Computed values

Q: What does HISS give for an O vacancy near the a-Al$_2$O$_3$/SnO(001) interface (site in the amorphous Al$_2$O$_3$ film, 3.8 Å off interface 2, CN = 3 (Al)) (remark: one site in one model; one charge is only metastable; a nearby site is lower; a lower state of another sort isn't counted; not converged with the cell's size; a lower structure may be missing; the same calculation in HSE06 missed its lab check)?
A: The transition level above valence band of SnO (+2/+1) is -0.86 eV.